{"compound": "monoclinic HfO2", "space_group": "P21/c", "system": "Sr on Hf's site next to interstitial Cu, charge 0, spin 1/2, about C1 symmetry, nucleus: Cu with 4 O at 1.90 to 1.93 Å and 2 Hf at 2.55 Å, part of the defect and with the most spin", "method": "HSE06", "integrated spin magnetization in the atom's Voronoi volume [electrons]": 0.633, "spin-up minus spin-down s occupation in the atom's PAW sphere [electrons]": -0.001, "p-projected spin magnetization within the atom's PAW sphere [electrons]": -0.006, "d-projected spin magnetization within the atom's PAW sphere [electrons]": 0.655}